First-principles data

Calculations on orthorhombic CePt in No. 63 with r2SCAN+rVV10 yield a magnetic moment per atom of 0.52 μB per atom. Calculations on CeRh3 in Pm-3m with MS2 yield a magnetic moment per atom of 0.00 μB per atom.